| crystal | space group | functional | result |
|---|---|---|---|
| NbVCl6 | No. 162 | r2SCAN+U+rVV10 | m(Nb) -0.46 Bohr magnetons; m(V) 2.30 Bohr magnetons |
| Zr3PS3 | I4132 | r²SCAN | shortest Zr–P bond length 2.55 Å; shortest Zr–S bond length 2.62 Å |
| Sc4AsTe3 | No. 139 | r²SCAN | bulk modulus K 69 GPa |
| FeRu | P4/mmm | r²SCAN | Drude plasma energy ħΩ_p 4.04 eV; root mean square (RMS) electron velocity on the Fermi surface 3.34 ×10⁵ m/s; product of resistivity and mean free path 11.5 ×10⁻¹⁶ Ω m²; minimum plasma frequency 2.16 eV; largest principal plasma frequency 4.71 eV; figure of merit ρλ along the optimal transport axis 8.62 ×10⁻¹⁶ Ω m² |
| TiTaO4 | Pc | r2SCAN+U | electron effective mass 2.00 m_0 |
| Sc2PdSi3 | No. 191 | r²SCAN | volume 17.2 Å³/atom |
| HfZr2P2 | No. 127 | r²SCAN | per-atom electron population of the occupied Hf(5d) states 3.1; centroid of the occupied Hf 5d PDOS (EF = 0) -2.48 eV; per-atom electron population of the occupied Zr(4d) states 3.2; centroid of the occupied Zr 4d PDOS (EF = 0) -2.86 eV; per-atom electron population of the occupied P(3p) states 3.7; centroid of the occupied P 3p PDOS (EF = 0) -4.58 eV |
| C20H18CdN2O10 | No. 2 | r2SCAN+rVV10 | E_above_hull 238 meV per atom; cohesion energy 5.02 eV per atom; volumetric mass density 1.88 g/cm3 |
| Ni5GaBi | No. 123 | r²SCAN | width of the hyperbolic frequency range 0.00 eV; mean interband ε″ (800–2500 nm) 66 |
| Sc6P2S3 | C2/m | r²SCAN | electric field gradient Vzz at P -0.32 ×10²¹ V/m²; η of the EFG at P 0.61 |
| Ta2IrPd | No. 123 | r²SCAN | real dielectric function ε1(633 nm) -2.4; ε2 at 633 nm 23 |
| Fe2P-type Pd2Si | - | r²SCAN | perceptual lightness L* 77; CIE 1976 a* coordinate 0.00; CIELAB b* -5; chroma in the CIE L*a*b* colour space 5 |